Ca3Cr2Si3O12 [Ia-3d, no. 230] by r²SCAN+U → energy release (−ΔE) for reaction with water ice 0.00 eV per molecule